HfW2Se4Te2 [P3m1] by HSE06 → mean density of states in a window of roughly ±0.2 eV centred on E_F 0.315 states/eV per atom
orthorhombic B4BiAsSb2 [Amm2, No. 38] by HLE17 → lowest photon energy hν with α ≥ 10 μm⁻¹ 2.523 eV, R(589 nm) 35.10 %, n at 589 nm 3.902, optical extinction coefficient at a wavelength of 589 nm 0.143, n at 193 nm 1.772, optical extinction coefficient at a wavelength of 193 nm 3.105
monoclinic Ta3Nb7 [C2/m, No. 12], under biaxial strain of +1% in the (010) plane by HSE06 → computed E_g 0.00 eV
tetragonal Ga2Al2NAs3 [P-4m2, No. 115], under biaxial strain of +0.75% in the (001) plane by r²SCAN → median energy of optical transitions 4.839 eV, strain energy per atom 0.979 meV atom⁻¹, mean in-plane stress σ_∥ (positive = tensile) 1.057 GPa